First-principles data

At the r2SCAN level, PrLiO2 (No. 14) shows a volume of 12.7 Å³ per atom.
According to HSE06, C-type yttrium sesquioxide has a computed band gap of 5.65 eV. Experiment gives Y2O3 (Ia-3) a band gap of 5.6 eV (approximate).
According to HSE06, double perovskite MgPb2TeO6 (No. 225) has a computed band gap of 4.14 eV.
At the PBEsol level, Ir5Y2B4 (No. 69) shows a magnetic moment of 0.00 μB per atom.